First-principles data

formula  space group  functional  result
KTl2CrBr6  R-3  r2SCAN+U+rVV10  ⟨q_Bader⟩(K) 0.84 e; ⟨q_Bader⟩(Tl) 0.71 e; ⟨q_Bader⟩(Cr) 1.51 e; ⟨q_Bader⟩(Br) -0.63 e
Ru2AlSn  P4/mmm  DFT-r2SCAN  ⟨q_Bader⟩(Ru) -1.34 e; ⟨q_Bader⟩(Al) 1.98 e; ⟨q_Bader⟩(Sn) 0.70 e